First-principles data

[GGA-PBEsol] As1 Cd1 P1 (space group C2): mean distance from the Cd site to its 7 nearest neighbours = 2.902 Å